DFT results

According to GW (G0W0@HSE06), K2ZnH2O [Cmcm] has a calculated energy band gap of 5.39 eV.
At the G0W0 with spin-orbit coupling level, MoSeTe [Cm] shows a calculated energy band gap of 1.13 eV.